When H2 adsorbed on amorphous SiO2 with 4.1 OH per nm², carrying the product of O-H* + Mo(cht)(CO)3 → O-Mo(CO)3(cht·H)* (lateral cell area 1.45 nm², under 10 Pa of gas) is calculated with transition-state theory on ωB97M-V//r2SCAN+rVV10 (remark: not checked against measurements; one patch of a glass that a learned potential made; the slab has a lower form), the log10 of the equilibrium fractional coverage by the intact molecule, ignoring reactions (250 °C) is -7.3.
When bis(ethylcyclopentadienyl)ruthenium adsorbed on a full inhibitor layer of butylphosphonic acid (bound by BuPO3H2 → PC4H10O3* + ½ H2; 5.7 per nm²), less one molecule per cell, on Ru (0001), bare (lateral cell area 1.57 nm², under 10 Pa of gas) is calculated with transition-state theory on optB88-vdW//r2SCAN+rVV10 (remark: not checked against measurements; the reference layer relaxed to a lower form; with estimated vibrations), the log10 of the equilibrium fractional coverage by the intact molecule, ignoring reactions (250 °C) is -6.0.
We ran transition-state theory on r2SCAN+rVV10 on Mo(C6H6)2 adsorbed on a full inhibitor layer of acetic acid (bound by AcOH + NH2* → C2H3O2* + NH3; 4.3 per nm²) on NH₂/NH-terminated amorphous Si₃N₄ (4.3 NH₂/nm², 4.3 NH/nm²) (lateral cell area 1.16 nm², under 10 Pa of gas) (remark: not checked against measurements; a structure isn't fully relaxed; one patch of a glass that a learned potential made; the slab has a lower form; with estimated vibrations) and found that its log10 of the equilibrium fractional coverage by the intact molecule, ignoring reactions (250 °C) is -6.2.
We ran transition-state theory on HSE06-D3(BJ)//r2SCAN+rVV10 on SiH2Cl2 adsorbed on amorphous Al₂O₃ with 7.2 OH/nm² (lateral cell area 1.11 nm², under 10 Pa of gas) (remark: not checked against measurements; includes a surface proton's move; one patch of a glass that a learned potential made; the slab has a lower form) and found that its log10 of the equilibrium fractional coverage by the intact molecule, ignoring reactions (250 °C) is -2.6.
When tetrakis(dimethylamido)hafnium adsorbed on a full inhibitor layer of trimethoxy(phenyl)silane (bound by SiPh(OMe)3 → SiC9H13O3* + ½ H2; 1.3 per nm²), less one molecule per cell, on W (110), bare (lateral cell area 1.48 nm², under 10 Pa of gas) is calculated with transition-state theory on optB88-vdW//r2SCAN+rVV10 (remark: not checked against measurements; with estimated vibrations), the log10 of the equilibrium fractional coverage by the intact molecule, ignoring reactions (250 °C) is 0.0.